First-principles data

1. ordered La4AlSbSe1.5S0.5 (C2/m): HSE12s (remark: doubtful: it includes the strain energy of another functional's geometry) La4AlSbSe2–La4AlSbS2 mixing energy (P2/m endmembers as reference) 1.178 meV atom⁻¹